Calculated properties

gas-phase dissociation SnH2Et2 → SnHEt2 + H; r2SCAN-D4//ωB97X-D3(BJ) (remark: not checked against measurements); bond dissociation energy at 0 K: 3.09 eV
the gas-phase dissociation PtH2 → PtH + H; ωB97M-V//ωB97X-D3(BJ) (remark: not checked against measurements; includes a large, rough spin-orbit shift); bond dissociation energy at 0 K: 2.86 eV